First-principles data

| crystal | space group | case | method | remark | result |
|---|---|---|---|---|---|
| Pt₃Pd | Pm3̄m | constrained to the Pt₃Ag lattice | r2SCAN | - | wavenumber of the lowest-lying optical phonon at the Brillouin zone centre (negative if imaginary) 112.5 cm-1; EPC constant λ 0.590; electronic MFP λe (T = 300 K) 5.023 nm |
| CaTi₂Ir₂ | I4/mmm | - | HSE06 | - | mean atomic volume 19 Å^3/atom |
| InGaNAs | R3m | - | PBEsol | without LO-TO splitting | ω_max(Γ) 553 cm-1 |
| Na3Li2I5 | Imm2 | - | r2SCAN | - | electron effective mass m* 0.32 m_e |
| MoTaNbAl₉ | Fmm2 | - | HSE06 | - | density of states within about 0.4 eV of the Fermi energy 0.257 states/eV per atom |
| Mg3ZnTe4 | Pmm2 | - | PET-MAD-S 1.6 (machine-learned potential) | - | formation enthalpy -1.0 eV atom⁻¹ |
| GaBNAs | P-6m2 | - | PBE0 | - | calculated Eg^dir 1.373 eV |
| BaTa₂F₆ | P3̄1m | - | r2SCAN | - | mass per unit volume 7.581 g/cm3; mean nearest-neighbour (NN) spacing 2.240 Å; length of lattice vector a 4.744 Å; c-axis length 6.891 Å; average nearest-neighbor distance at the 6-coordinate Ta site 2.199 Å |